{"formula": "diamond cubic Si", "case": "pair made of substitutional gold and substitutional carbon, charge 0, Cs but nearly C3v symmetry, local vibrational mode: the 2nd highest of 2", "xc": "r2SCAN", "harmonic isotope shift ν(¹³C) − ν(¹²C) for substitution of the defect C atom [1/cm]": -20.1}
{"formula": "4H-CSi", "sg": "P6₃mc", "case": "pair made of a silicon-on-carbon antisite and an interstitial oxygen atom, 4H polytype, charge +2, C1 symmetry, local vibrational mode: the 2nd highest of 5, mostly of atoms other than the defect's O and Si, in a phonon gap", "xc": "r2SCAN", "remark": "its lab check passed, but had no case like this", "change in harmonic vibrational frequency upon ¹⁸O labeling of the ¹⁶O atom of the defect [1/cm]": -1.8, "Δω_harm (²⁸Si→³⁰Si at defect Si) [1/cm]": -0.7}
{"formula": "α-quartz O₂Si", "sg": "P3₂21", "case": "native oxygen interstitial, charge 0, C1 symmetry, local vibrational mode: the highest of 2, in a phonon gap", "xc": "r2SCAN", "remark": "its lab check passed, but had no case like this", "change in harmonic vibrational frequency upon ¹⁸O labeling of the ¹⁶O atom of the defect [1/cm]": -16.4, "change in harmonic vibrational wavenumber when one ¹⁶O located 1.48 Å from the defect's oxygen is replaced by ¹⁸O [1/cm]": -25.6}
{"formula": "monoclinic HfO₂", "sg": "P2₁/c", "case": "pair made of silicon replacing hafnium and an interstitial hydrogen atom, charge -1, C1 symmetry, local vibrational mode: the 6th highest of 6, mainly a stretch of O-Si", "xc": "r2SCAN", "remark": "its lab check passed, but had no case like this; may lie within the host's longitudinal optical band", "Δω_harm (²⁸Si→³⁰Si at defect Si) [1/cm]": -7.8}